C6N6O3 (P21), at 4 GPa / rVV10 (remark: doubtful) / hole effective mass (harmonic mean over directions) 3.338 mₑ
triclinic C18H16Cl2N4O2Se2 (P-1, No. 2) / rVV10 / hole effective mass (harmonic mean over directions) 4.765 mₑ / Hill-averaged shear modulus GH 7.00 GPa / Hill-averaged Young's modulus 18.07 GPa / ν_VRH 0.290
hexagonal MgCdZnTe3 (P63mc, No. 186) / GLLB-SC / hole effective mass (harmonic mean over directions) 0.330 mₑ
tetragonal CdPb4S5 (I4/mmm, No. 139), +2% [100] uniaxial strain, lateral dimensions fixed / r2SCAN / hole effective mass (harmonic mean over directions) 0.272 mₑ / energy difference ΔE with respect to the unstrained lattice 2.529 meV per atom / uniaxial tensile stress (negative in compression) 1.669 GPa
trigonal barium magnesium tantalate (P-3m1, No. 164), at 9 GPa / r2SCAN (remark: doubtful) / hole effective mass (harmonic mean over directions) 1.261 mₑ
SrCaPt2O6 (C2/m) / r2SCAN (remark: doubtful) / hole effective mass (harmonic mean over directions) 2.200 mₑ
triclinic C9H4Cl3IO (P-1, No. 2), at 6 GPa / r²SCAN+D3(BJ) / hole effective mass (harmonic mean over directions) 1.979 mₑ
tetragonal CdTiN2 (I-42d, No. 122) / PBEsol / hole effective mass (harmonic mean over directions) 0.901 mₑ / Hill-averaged shear modulus GH 45.93 GPa / Hill-averaged Young's modulus 125.1 GPa / stiffness matrix element C11 199.8 GPa / stiffness matrix element C12 125.1 GPa
AlSiO3 (P-31m), +1.5% biaxial strain in the (0001) plane / r2SCAN / hole effective mass (harmonic mean over directions) 0.860 mₑ / energy difference ΔE with respect to the unstrained lattice 6.198 meV per atom / mean in-plane normal stress in the tension-positive convention 6.336 GPa
rhombohedral lanthanum gallate (R-3c, No. 167), shear strain of +3.6% between the [0001] and [1-100] directions / HSE06 (remark: doubtful) / hole effective mass (harmonic mean over directions) 1.269 mₑ
orthorhombic Al5Sb3Se3 (Pmm2, No. 25), +2.4% strain applied along the [010] axis / r²SCAN+D4 / hole effective mass (harmonic mean over directions) 0.286 mₑ
cubic RaCaScBiO6 (F-43m, No. 216) / WC (remark: doubtful) / hole effective mass (harmonic mean over directions) 1.203 mₑ
rhombohedral Na2LiAg3C6 (R32, No. 155) / AM05 / hole effective mass (harmonic mean over directions) 1.702 mₑ
C9H8BrNS (P-1) / LDA / hole effective mass (harmonic mean over directions) 2.780 mₑ
triclinic C10H4N2S2 (P-1, No. 2), biaxial ε∥ = +0.5%, (010) plane / LDA / hole effective mass (harmonic mean over directions) 2.118 mₑ
monoclinic C14H12F4I2N2 (P21/c, No. 14) / r²SCAN+D3(BJ) (remark: doubtful: two programs disagree under rVV10) / hole effective mass (harmonic mean over directions) 3.106 mₑ
monoclinic Te2SeSO8 (Cm, No. 8) / PBEsol (remark: doubtful) / hole effective mass (harmonic mean over directions) 2.691 mₑ
orthorhombic CH2ClI (Pna21, No. 33), at 4 GPa / rVV10 (remark: doubtful: two programs disagree under rVV10) / hole effective mass (harmonic mean over directions) 2.750 mₑ
YNiSb (F-43m), +1.6% biaxial strain in the (001) plane, other dimensions held / LDA (remark: doubtful: the gap is so narrow that the bands may be inverted) / hole effective mass (harmonic mean over directions) 0.256 mₑ
rhombohedral PbCd3SeTe3 (R3m, No. 160) / BLYP / hole effective mass (harmonic mean over directions) 1.702 mₑ
orthorhombic Cs4Mg2Cd2Sb3As (Fmm2, No. 42), at 1.5 GPa / r2SCAN / hole effective mass (harmonic mean over directions) 0.430 mₑ
tetragonal ordered Zr0.5Ti0.5O2 (I41md, No. 109), at 6 GPa / revTPSS / hole effective mass (harmonic mean over directions) 1.933 mₑ
CaAsP2 (P-1) / TASK / hole effective mass (harmonic mean over directions) 0.509 mₑ
Y3ScO6 (R3), +0.8% uniaxial strain along [0001] / PBEsol (remark: doubtful) / hole effective mass (harmonic mean over directions) 2.560 mₑ